DFT results

r2SCAN+D3(BJ) gives CuCdI3 in C2/m a V/N of 32.9 Å^3/atom.